CuAl (P4/mmm) by GGA-PBEsol (remark: doubtful: the cell and its end members may not have kept one structure) => mixing enthalpy (reference states: Cu and Al, both in space group Fm-3m) -161.3 meV atom⁻¹